Simulation summary

[DFT (LDA)] Ni4GeSi3 in Pm, +0.75% uniaxial strain along [001]: D(E) averaged from about 0.2 eV below to about 0.2 eV above EF = 0.274 states/eV per atom, strain energy = 0.355 meV/atom, uniaxial stress σ (positive in tension) = 1.170 GPa